Zn₄BeS₅ (space group I-4), (210)-oriented surface by DFT-r2SCAN (remark: on (210), next to S and Zn) → barrier to splitting gaseous H2 in r2SCAN 1.082 eV, barrier to splitting adsorbed H2 in r2SCAN 1.16 eV, transition-state energy for splitting H2 in r2SCAN 1.08 eV, energy of H2's fragments side by side in r2SCAN 0.84 eV
Zr₃TiO₈ (space group I-42m), Fe interstitial (Feᵢ) by the study of a defect (r²SCAN, against HSE06's band edges) → defect's formation energy in mid-gap, under the growth that favours it 0.99 eV, interstitial's formation energy in mid-gap, from its element 0.99 eV
USn2 (space group Cmmm), (131) surface by DFT-r2SCAN → work function 3.78 eV
Ti₃FeAs₂ (space group P-4m2) by DFT-r2SCAN → shear modulus 61 GPa, Young's modulus 160 GPa
LaBi3Te6 (space group C2/m) by DFT-HSE06 → computed band gap 1.24 eV
α-tin(II) sulfide by rev-vdW-DF2 → density 5.09 g/cm³, energy above competing phases -123 meV/atom [experiment: density = 5.22 g/cm³ (orthorhombic, 298 K)]
YHf3N4 (space group R-3m) by DFT-r2SCAN → formation energy -1.92 eV per atom
La3RhSn2 (space group Pnma) by r²SCAN+rVV10 → net magnetic moment 0.00 μB per atom
FeB-type zirconium monogermanide, (101)-oriented surface, slab: large by DFT-r2SCAN → adsorption energy of H by r2SCAN -1.03 eV
rock-salt yttrium arsenide by DFT-r2SCAN → shear modulus 57 GPa, Young's modulus 140 GPa
BaMg₃Pb₉ (space group C2/m) by DFT-r2SCAN → bulk modulus 39 GPa
Ti₂GeSi₃ (space group Pmmn), Al interstitial (Alᵢ) by DFT-r2SCAN → binding energy of one added Al atom -3.92 eV, voltage for one added Al atom -1.31 V, volume that one added Al atom takes up 24.9 Å³, change of the cell's net moment with one Al atom added 0.00 μB
Dy2SeS (space group R3m), (01-15) surface by r²SCAN+rVV10 → surface energy 1.08 J/m²
BaLa₂ZnO₅ (space group I4/mcm) by DD-r²SCANH with spin-orbit coupling → excess of the least direct gap over the band gap by DD-r2SCANH 0.34 eV
Tl₂V₃O₈ (space group P4bm) by r²SCAN+U → formation energy -2.12 eV per atom
MgBeSi₂As₄ (space group I-4) by r²SCAN+rVV10 → elongation of the equilibrium shape 1.12, flatness of the equilibrium shape 1, mean surface energy of the equilibrium shape 0.94 J/m², formation energy of a 5 nm particle -0.148 eV per atom, sphericity of the equilibrium shape 0.93
MgHgCd₂S₄ (space group I-42m), (102)-oriented surface by r²SCAN+rVV10 → surface energy 0.57 J/m²
Ag₆PdF₁₂ (space group R-3) by DFT-HSE06 → computed band gap 0.00 eV
BaCuSiTe₃ (space group Pc) by DFT-r2SCAN → bulk modulus 23 GPa
copper metaborate (CuB₂O₄) (space group I-42d) by r²SCAN+U → bulk modulus 190 GPa
V₂IrB₂ (space group Pnnm) by DFT-PBEsol → shear modulus 153 GPa, Young's modulus 393 GPa
La₃CoO₇ (space group Cmcm) by DFT-r2SCAN → formation energy -2.80 eV per atom
Y₂Sc₂Ge₂O (space group I4/mmm) by DFT-r2SCAN → density 5.14 g/cm³, cohesive energy 5.49 eV/atom, states at Fermi level 0.352 per eV per atom
Ba₇ZnW₈O₃₂ (space group P1), NM calculation by B3LYP → computed band gap 6.12 eV
MgHg₄S₅ (space group I-4m2) by r²SCAN+rVV10 → shear modulus 14 GPa, Young's modulus 40 GPa
RbBiO₂ (space group C2/c) by r²SCAN+rVV10 → volume 20.5 Å³ per atom
strontium disilicide (SrSi₂) (space group P-3m1) by r²SCAN+rVV10 → net magnetic moment 0.00 μB per atom
Ni₂Ga₂Ge (space group P-3m1), (01-11)-oriented surface, NM calculation by DFT-PBEsol → surface energy 1.14 J/m²
Hf₂Nb₂C₃ (space group C2/m) by DFT-r2SCAN → volume 13.4 Å³ per atom
AgCd₂AlTe₄ (space group I-42m), Ca substituting for Al (CaAl) by the study of a defect (r²SCAN+rVV10, against HSE06's band edges) → defect's formation energy in mid-gap, under the growth that favours it 1.29 eV
LiEuCu₂Ge₂ (space group P-3m1) by DFT-r2SCAN → share of the equilibrium shape on {0001} 0.7 %
Cu₃In₂GaSe₆ (space group C2), vanadium substituting for Cu by r²SCAN, against HSE06's band edges → peak of the defect's emission 0.35 eV, defect's classical barrier to capture 0.14 eV